When the Ir_C defect in Ti3SiC2 (titanium silicon carbide) [P63/mmc] is calculated with RPBE on r2SCAN geometries (remark: not checked against measurements), the solution energy of Ir relative to bulk Ir and diamond is 4.94 eV.
We ran harmonic transition-state theory on optB88-vdW//rev-vdW-DF2 on the reaction Co(iPr-amd)2* → Co(CH3CH(CH2)NC(CH3)NCH(CH3)CH3)(iPr-amd)* + H* on Co/Si-terminated CoSi(100) precovered with 10.2 H per nm² (1.56 nm² cell, iPr-amd: N,N'-diisopropylacetamidinate) (remark: the same calculation in rev-vdW-DF2 missed its lab check on clean surfaces' barriers; may be too fast, as any rise to the separated fragments isn't counted) and found that its log10 of the reactive sticking probability at 300 °C, assuming no blocking by the layer is 0.0.
When the Fe_Zr defect in ZrC (zirconium carbide) [Fm-3m] is calculated with r²SCAN, the Fe Bader charge is 1.13 e, the local magnetic moment on Fe is 2.87 μ_B, the relaxation volume is -6.7 Å3 and the minimum Fe-C distance is 2.30 angstrom.
We ran HISS on Ir on In's site in bixbyite In2O3 [Ia-3] (on the In site with 6 O neighbours at a mean 2.18 Å, net spin 2 μB at charge +2 and 1 μB at charge +1) (remark: the host also self-traps holes; from an extrapolated curve; such barriers missed their lab check, and real ones can be far lower) and found that its height of the crossing point above the initial-state minimum in the configuration coordinate diagram, hole capture at q = +1 is 0.15 eV.
We ran HSE06 (relaxed in HSE06) on interstitial H in non-crystalline In-Ga oxide of metal ratio In:Ga = 1:1 (number of atoms: 180, sample index: 8, Fermi level: CBM, reference: ½H2) (remark: a learned potential made the glass; the activation energy is too high, to judge by measurements) and found that its combined formation (lowest) and long-range migration energy, E_f + E_b, in the +1 charge state is 0.50 eV.
When the (Au_Si–Ga_Si) defect complex in Si (silicon) (charge 0, spin 1, about C3v symmetry, nucleus: Ga with 3 Si at 2.39 Å and 1 Au at 2.66 Å, part of the defect, 2.66 Å from the atom with the most spin) is calculated with DD-PBE0 on HSE06 geometries (remark: the ground state is unsure), the spin-up minus spin-down electron count in the atom's Voronoi cell is 0.025 electrons.
When the (N_O–N_O) defect complex in MgO (magnesium oxide) (q = +3, C2v) is calculated with HSE06 at r2SCAN's lattice, the nitrogen–nitrogen bond distance in the defect centre is 1.178 angstrom.
When an O atom (bonded to C and Si, and to Cu of the surface; one of 2 alike) of intact adsorbed Si(nPr)(OMe)3 on adsorbate-free Cu (111) facet (0.67 nm⁻² coverage) is calculated with PBEsol ΔSCF on r2SCAN+rVV10 geometries (remark: not checked against measurements), the core-level O 1s binding-energy shift (relative to O bonded to C and Si in gaseous Si(nPr)(OMe)3, after adding the adsorbate-free surface's work function) is -0.22 eV.
When the gas-phase dissociation Co(CO)(NO)(thf) → Co(CO)(thf) + NO (thf: tetrahydrofuran) is calculated with r2SCAN-D4//ωB97X-D3(BJ) (remark: not checked against measurements), the BDE at 0 K is 2.34 eV.
We ran HSE06 on r2SCAN geometries on Cl_Te at the Zn core of the 30° Shockley partial dislocation in ZnTe (zinc telluride) [F-43m] (Burgers vector 1/6⟨112⟩, line along ⟨110⟩, glide plane (111), core structure: glide set, unreconstructed, one defect per 17.3 Å of line) (remark: the same calculation in r2SCAN missed its lab check in Si; includes the potential of a charged line, which depends on the cell) and found that its E_b to the dislocation (E_b > 0 attractive), E_F − E_VBM = 0.5 eV is -0.11 eV and its E_b to the dislocation (E_b > 0 attractive), E_F − E_VBM = 1.39 eV is 0.76 eV.
We ran PBEsol on HSE06 geometries on the (F_O–W_Hf) defect complex in HfZrO4 (HZO) [Pc] (polar orthorhombic phase, Hf and Zr in alternate (001) planes, charge -1, spin 1, on the O site with 2 Hf and 1 Zr at a mean 2.11 Å, about C1 symmetry, nucleus: W with 5 O at 2.05 to 2.25 Å, 1 F at 2.32 Å and 1 Zr at 2.81 Å, part of the defect and with the most spin) (remark: transition-metal guests' couplings missed their lab check; the orbital term is left out, and may be large; the isotropic part lacks core polarization) and found that its b(¹⁸³W) (hyperfine tensor with A∥ = a + 2b) is 7.88 MHz.
We ran PBEsol on HSE06 geometries on the Ir_Ga defect in InGaZnO4 (IGZO) [P2/m] (Ga and Zn ordered in rows, charge 0, spin 1, about Cs symmetry, nucleus: In with 6 O at 2.15 to 2.23 Å, 3.65 Å from the atom with the most spin, mean of 2 alike) (remark: the isotropic part lacks core polarization) and found that its ¹¹⁵In isotropic hyperfine constant is 2.05 MHz and its ¹¹⁵In dipolar hyperfine coupling T (A∥ = A_iso + 2T) is 0.57 MHz.
When an isolated TiO2(101) slab of 6 cation layers cleaved from bulk anatase (I41/amd) (p(2×1), clean surfaces, 2 Lu on Ti sites plus 1 O vacancy per 39 Å², dopants one cation layer below the surface) is calculated with LDA on r2SCAN+rVV10 geometries (remark: not checked against measurements), the solution energy (taking up bixbyite Lu2O3 and giving off rutile TiO2) is 1.178 eV per Lu and the Δ(E_vac,near − E_vac,far) on doping (faces near to and far from the dopants) is -0.32 eV.
When Cd on Ge's site in diamond-cubic Ge [Fd-3m] (at the measured lattice, charge -1, spin 1/2, about Cs symmetry, nucleus: Ge with 3 Ge at 2.42 to 2.43 Å and 1 Cd at 2.51 Å, 4.15 Å from the atom with the most spin) is calculated with r2SCAN on HSE06 geometries (remark: probably depends on the cell's size; sensitive to the k-mesh; rough, as it's sensitive to the k-mesh; the isotropic part lacks core polarization), the isotropic ⁷³Ge hyperfine constant is 2.29 MHz and the b(⁷³Ge) (hyperfine tensor with A∥ = a + 2b) is -0.28 MHz.
When the aqueous cleavage of the Si-O bond of Si(OSiH3)(OH)2-OH (a cluster model of SiO2) by acid hydrolysis with H3O⁺ (3 further explicit waters, etchant at 1 mol/L, associative path) is calculated with ωB97M-V/C-PCM//B3LYP-D4 (remark: this method missed its lab check; the change with temperature is unreliable; probably too high, as the hydronium must stay beside the bond), the base-10 logarithm of the per-bond Eyring rate in s⁻¹ at 80 °C and an etchant concentration of 1 mol L⁻¹ is 0.2 and the base-10 logarithm of the per-bond Eyring rate in s⁻¹ at 160 °C and an etchant concentration of 1 mol L⁻¹ is 0.6.
When a freestanding (110) thin film (t = 2.39 nm) of ScAl intermetallic [Pm-3m] (10-layer slab at 300 K, current in the [001] direction) is calculated with RPBE on rescaled r2SCAN geometries (remark: not checked against measurements), the Sharvin conductance per unit width with E_F shifted by -0.2 eV is 11.9 G₀/nm, the Sharvin conductance per unit width with E_F shifted by -0.1 eV is 11.6 G₀/nm, the Sharvin conductance per unit width with E_F shifted by +0.1 eV is 12.1 G₀/nm and the Sharvin conductance per unit width with E_F shifted by +0.2 eV is 12.5 G₀/nm.
When gaseous CF3C≡CH (name: 3,3,3-trifluoropropyne) is calculated with G0W0@ωB97X-D3(BJ)//ωB97X-D3(BJ), the ionization energy of occupied level 1, counted from the highest, degenerate levels grouped is 12.2 eV, the ionization energy of occupied level 2, counted from the highest, degenerate levels grouped is 15.4 eV, the ionization energy of occupied level 3, counted from the highest, degenerate levels grouped is 15.5 eV, the ionization energy of occupied level 4, counted from the highest, degenerate levels grouped is 16.2 eV, the ionization energy of occupied level 5, counted from the highest, degenerate levels grouped is 17.2 eV and the ionization energy of occupied level 6, counted from the highest, degenerate levels grouped is 18.9 eV.
We ran GGA-PBEsol on aluminum-substituted ZrO2 in the ferroelectric o-phase (Pca21) with a cation doping level of 6.25%, a compensating vacancy concentration of 1.56% of O sites and sequential dopant filling of adjacent (001) cation layers (Zr30Al2O63 cell at zero stress, coherent polarization reversal in which polar layers become spacers and vice versa) (remark: not checked against measurements) and found that its ferroelectric switching energy barrier is 34.7 meV per formula unit, its relative energy of the reversed state (initial state = 0, dopants not redistributed) is 27.0 meV per formula unit and its half the switched polarization along c is 44.7 μC/cm2.
We ran transition-state theory on rev-vdW-DF2//r2SCAN+rVV10 on the etch step H2O2(g) → H2O (near the surface, with no covalent bond to it) + O (on the site's own Ge and its neighbour Si), with the surface's Ge-Si (the named bond) parted (the first reaction of H2O2 near the Ge-Si dimer bond of (*Si)2(*SiH)GeH) on Si0.5Ge0.5(100)-(2×1), with one H on each dimer atom (near the site: one Si atom starts bonded to H at 1.49, Ge at 2.38, Ge at 2.39, Ge at 2.44 Å, 1.22 nm² cell) (remark: r2SCAN+rVV10 missed its lab check on barriers; another bond may react more easily; one random arrangement of the alloy) and found that its log10 of the rate of passing over the activation barrier in s⁻¹ per available site, gas reactant at 1 Torr, 25 °C is -2.6, its log10 of the rate of passing over the activation barrier in s⁻¹ per available site, gas reactant at 1 Torr, 250 °C is -0.4, its log10 of the rate of passing over the activation barrier in s⁻¹ per available site, gas reactant at 1 Torr, 600 °C is 0.9, its log10 of the first-order rate constant in s⁻¹ for reaction of the adsorbed reactant at 25 °C is 4.1 and its log10 of the first-order rate constant in s⁻¹ for reaction of the adsorbed reactant at 250 °C is 7.4.
When the Si–Si bond-breaking reaction in H2O solution between the NH2O⁻ anion and an edge SiHF-Si unit of the H-saturated Si10 cage representing a silicon (100) facet (with 3 extra explicit water molecules and 1 M etchant, via an associative route) is calculated with ωB97M-V/SMD//B3LYP-D4 (remark: this method missed its lab check), the electronic energy of the reactant complex relative to the isolated reactants is -45.0 kJ/mol, the relative electronic energy of the first intermediate (adduct, separated reactants = 0) is -115.4 kJ/mol, the ZPE-uncorrected electronic energy of TS2 relative to separated reactants, Si-O forming plus H transfer is -55.7 kJ/mol, the ΔE_elec of INT2 (adduct) vs. separated reactants is -93.1 kJ/mol, the electronic energy of the third transition state relative to the separated reactants (Si-Si breaks) is -91.0 kJ/mol and the electronic energy of the third intermediate, bond-cleaved species carrying a new group on the central atom, measured from the separated reactants is -111.9 kJ/mol.
When the gas-phase ion-pair formation e⁻ + Mg(SiMe3)Cl → MgCl⁻ + SiMe3⁺ + e⁻ is calculated with CCSD(T)//ωB97X-D3(BJ) (remark: not checked against measurements), the 0 K thermochemical threshold energy is 7.15 eV.
We ran ωB97M-V/SMD//B3LYP-D4 on the second reaction intermediate (IM2) in the aqueous-phase Ti–O scission of the TiO2 model cluster TiF3-OTi(OH)3 by HF (3 further explicit waters, etchant at 1 mol/L, a path on which the metal first binds the new group; at this point: with the bond whole and a new group other than water on the metal) and found that its Wiberg bond index of the Ti–O bond to the leaving group is 0.47, its central Ti atomic charge (IAO) is 1.66 e and its IAO charge on the leaving O is -0.80 e.
We ran ωB97M-V/SMD//B3LYP-D4 on the first intermediate in the aqueous cleavage of the Si-N bond of Si(NHSiH3)2(NH2)-NHSiH3 (a cluster model of silicon nitride) by HF with HCl (3 further explicit waters, etchant at 1 mol/L, its parts already together, associative path; at this point: adduct) and found that its Wiberg bond index of the Si–N bond to the leaving group is 0.77, its central Si atomic charge (IAO) is 1.75 e, its IAO charge on the leaving N is -1.18 e and its Wiberg index of the Si–F bond just formed is 0.43.
We ran RPBE on an As dangling bond with one As, one Ga and one In back-bond near the Al2O3/As-terminated In0.5Ga0.5As(001) interface (1.4 Å into the In0.5Ga0.5As from interface 2, the lower As-terminated (001) face of In0.5Ga0.5As against Al2O3, total charge 0, reaction: As-H + H′2 → As-H′ + HH′) (remark: one path at one site in one model; an end point may not be fully relaxed; not checked against measurements) and found that its final-state energy minus the summed energies of the separate neutral passivated site and gas-phase H2 molecule is 0.47 eV.